crystal & symmetry & system & theory & average volume per atom [Å³ per atom] \\
\hline
KLaZr$_{2}$O$_{6}$ & Fm-3m, No. 225 & - & DFT (r2SCAN) & 14.2 \\
Zr$_{4}$Mo$_{5}$Fe$_{3}$ & C2/m, No. 12 & -1% uniaxial strain along [010] & PET-OMat-S (machine-learned potential) & 16.7 \\